Q: What does r2SCAN give for Ce_Al in Al7N8Sc in Cm (ordered alloy, Wyckoff position 2a, coordinated by 4 N at an average distance of 1.91 Å) (remark: this charge state isn't settled)?
A: The d_NN(Ce–N) at q = +2 is 2.13 Å and the magnitude of the Ce displacement from its lattice site for defect charge +2 is 0.17 Å.